First-principles data

SevenNet-l3i5 (machine-learned potential) run on TaSiC2 in P63mc, No. 186 finished: elastic stiffness constant C44 = 50.26 GPa
HSE06@PBE run on YNaGe2O6 in P4/mmm, No. 123, 16 GPa finished: calculated electronic band gap = 3.69 eV
PBEsol run on Ti2KCP in P4mm, No. 99 finished: mean atomic volume = 21.5 Å3/atom
SevenNet-0 (machine-learned potential) run on TiHf4CN4 in R3m, No. 160, (10-10)-plane biaxial strain: -3% finished: E(ε) − E(0) = 26.00 meV per atom, average of the two in-plane principal stresses (tension taken as positive) = -12.80 GPa
vdW-DF-cx run on Ta2TiHfO8 in C222, No. 21 (remark: doubtful: it includes the strain energy of another functional's geometry) finished: E_form = -3.10 eV atom⁻¹
HSE06@PBE run on Pb2Cs2H3Br3 in Pmm2, No. 25 finished: calculated minimum vertical band gap = 1.660 eV
MEAM (force field) run on Ni11Fe4Mn in Cm, No. 8 finished: incompressibility = 178 GPa
PBEsol run on Al2NP in R3m, +1% uniaxial strain along [1-100] finished: E(ε) − E(0) = 0.423 meV per atom, uniaxial stress (tension positive) = 1.082 GPa
PET-OMat-S (machine-learned potential) run on SnZrSe4, nanosheet, +2% in-plane uniaxial strain perpendicular to the shortest lattice vector, other dimensions fixed finished: E(ε) − E(0) = 2.492 meV per atom, in-plane uniaxial stress (+ tensile, − compressive) = 0.919 N/m
HSE06@PBE run on Sr2NaO6Br in Fm-3m, No. 225, in the unit cell of NaSr2O6I finished: calculated electronic band gap = 2.61 eV
PBE run on Ta2O5 in Pmmn, No. 59, -1% [001] uniaxial strain finished: a-axis lattice constant = 3.874 Å, lattice parameter b = 13.15 Å, c lattice constant = 3.866 Å, crystallographic density Dx = 7.451 g/cm^3, mean nearest-neighbor separation = 1.946 Å, min. Ta–1NN distance = 1.916 Å [experiment: unstrained Ta2O5 (α, tetragonal): density = 8.37 g/cm³]
MS2 run on TaNb2VO10 in Pm, +2% uniaxial strain along [010] finished: calculated minimum vertical band gap = 1.952 eV